Simulation summary

* amorphous indium-gallium oxide (1:2 In:Ga), Ga atom (bonded to 4 O and 1 H; to 5 O without the defect; 1.75 Å from the defect) at an O vacancy holding one H (charge -1; as H on metal; the missing O was bonded to 1 In and 3 Ga; nearest metals Ga at 1.7 Å, Ga at 1.9 Å, Ga at 2.2 Å, In at 2.5 Å and Ga at 3.4 Å): r2SCAN meta-GGA (remark: not checked against measurements; a learned potential made the glass; it may ionize in a larger cell; metals trap two of the electrons, and in HSE06 such forms are almost never as stable as charge +1; without the cell's charged background, about 0.2 eV higher per unit of positive charge; with the core hole its sign may differ) initial-state Ga 1s core-level binding energy shift relative to the Ga average in the defect-free film 0.11 eV, initial-state Ga 1s core-level binding energy shift relative to the same atom in the defect-free structure 0.42 eV
* amorphous indium-gallium oxide (1:5 In:Ga), Ga atom (bonded to 4 O; 2.88 Å from the defect) at interstitial H (charge +1; as a hydroxyl; nearest metals Ga at 2.4 Å, Ga at 2.6 Å, Ga at 2.9 Å, Ga at 2.9 Å and In at 3.1 Å): r2SCAN meta-GGA (remark: not checked against measurements; a learned potential made the glass; includes a lasting rearrangement of the glass; without the cell's charged background, about 0.2 eV higher per unit of positive charge; with the core hole its sign may differ) initial-state Ga 1s core-level binding energy shift relative to the Ga average in the defect-free film -0.16 eV, initial-state Ga 1s core-level binding energy shift relative to the same atom in the defect-free structure 0.07 eV